{"formula": "hexagonal YGa₂(11-20) deposited on tetragonal Ni₂B(110)", "xc": "r²SCAN+rVV10", "work of separation (WoS) [J/m^2]": 4.10, "minimum interfacial distance [Å]": 2.27, "Φ(film) − Φ(substrate) [eV]": -0.32}
{"formula": "Pb(111) on Li3PO4(010) (lithiophosphate structure)", "xc": "r²SCAN+rVV10", "remark": "this method failed a lab check: a work of adhesion's change between two substrates", "interfacial cleavage energy [J/m^2]": 0.33, "min(W_sep, 2γ_metal) [J/m^2]": 0.33, "Young's contact angle [°]": 107}
{"formula": "Fm-3m ZrB12(110) on Fm-3m Pd(110)", "xc": "r²SCAN+rVV10", "work of separation (WoS) [J/m^2]": 3.98, "minimum interfacial distance [Å]": 2.04, "Φ(film) − Φ(substrate) [eV]": -0.50}
{"formula": "rhombohedral YOF(0001) deposited on cubic PbS(111)", "xc": "r²SCAN+rVV10", "work of separation (WoS) [J/m^2]": 0.17, "minimum interfacial distance [Å]": 2.94, "interface dipole Δ [eV]": -0.10}